{"formula": "InPdIrSc", "sg": "#119", "xc": "r2SCAN meta-GGA", "V/N [Å³ per atom]": 17}
{"formula": "RbKNaAs", "sg": "P63mc", "xc": "r2SCAN meta-GGA", "remark": "without LO-TO splitting", "highest Γ-point phonon frequency [1/cm]": 156}
{"formula": "Cd2AuZr", "sg": "#123", "xc": "SCAN", "D(E) averaged from about 0.2 eV below to about 0.2 eV above E_F [states/eV per atom]": 0.687, "average band velocity magnitude at E_F [10⁵ m/s]": 5.098}
{"formula": "Sr3BaSiGe3", "sg": "#25", "xc": "HISS", "computed band-gap energy [eV]": 0.0}
{"formula": "monoclinic barium bismuthate", "sg": "#12", "case": "+2% (001) biaxial strain", "xc": "DFT (PBEsol)", "lowest ω_opt(Γ) (< 0 if imaginary) [1/cm]": 25.12}
{"formula": "chalcopyrite BeSiAs2", "sg": "I-42d", "xc": "r2SCAN meta-GGA", "Hill-averaged shear modulus G_H [GPa]": 63.74, "Hill-averaged Young's modulus [GPa]": 152.7, "elastic tensor component C11 [GPa]": 146.8, "elastic tensor component C12 [GPa]": 52.09, "elastic tensor component C13 [GPa]": 52.67, "elastic tensor component C33 [GPa]": 149.4}
{"formula": "MgMoSe4", "sg": "C2/c", "case": "+3% biaxial strain in the (010) plane", "xc": "rMS-RPBEl", "computed E_g (direct) [eV]": 0.361}
{"formula": "Ti4Si3C", "sg": "#221", "xc": "LDA (VWN)", "D(E) averaged from about 0.4 eV below to about 0.4 eV above E_F [states/eV per atom]": 0.339}